First-principles data

C$_2$H$_6$ on an aminated monoclinic HfO$_2$(001) slab with 3.8 bridging NH$_2$ and 3.8 bridging OH per nm², molecularly adsorbed at 0.95 per nm² / r2SCAN+rVV10 (remark: not checked against measurements; the surface is metastable, as it has a lower form) / adsorption energy E$_{ads}$ (negative = exothermic): -0.33 eV
amorphous form of Ga$_2$O$_3$, O atom (bonded to 3 Ga; 3.48 Å from the defect) at an O vacancy (charge +2; the missing O was bonded to 4 Ga; nearest metals Ga at 2.0 Å, Ga at 2.1 Å, Ga at 2.5 Å, Ga at 2.7 Å and Ga at 3.1 Å) / r2SCAN (remark: not checked against measurements; a learned potential made the glass; without the cell's charged background, about 0.2 eV higher per unit of positive charge; with the core hole its sign may differ) / initial-state contribution to the O 1s binding energy shift from the average over O atoms in the defect-free film: 0.63 eV / ΔE$_B$(O 1s, initial state) with respect to the same site in the defect-free cell: 0.54 eV
V_Si near the SiO$_2$/Si$_{0.75}$Ge$_{0.25}$(001) interface (Si$_{0.75}$Ge$_{0.25}$ pseudomorphic to Si), depth in Si$_{0.75}$Ge$_{0.25}$ = 5.0 Å relative to interface 1, first-shell neighbours 1×Ge, 3×Si / TASK (remark: one site in one model; one charge is only metastable; a nearby site is lower; a lower state of another sort isn't counted; not converged with the cell's size; the same calculation in HSE06 missed its lab check) / energy of the +1/0 transition level relative to the valence-band edge of Si$_{0.75}$Ge$_{0.25}$: -0.19 eV
intermediate in the aqueous cleavage of the Si-H bond of SiH(SiH3)2-H (a cluster model of silicon) by HF, 2 further explicit waters, etchant at 1 mol/L, associative path; at this point: adduct / ωB97M-V/SMD//B3LYP-D4 / WBI(Si–H_leaving): 0.85 / IAO partial charge of the central Si: 0.60 e / IAO partial charge of the leaving hydrogen atom: -0.20 e / Wiberg bond order (WBO) of the new silicon–fluorine bond: 0.35